Compound & Symmetry & System & Functional & Density of states within about 0.4 eV of the Fermi level [states/eV per atom] \\
\hline
orthorhombic Sr2Rh4ZnSn3 & C222 & Sb_Sn (5-fold site), 1 out of 9 & DFT-HSE06 & 0.374 \\
tetragonal Ti4ZnGe7 & I-4m2 & - & DFT-HSE06 & 0.319 \\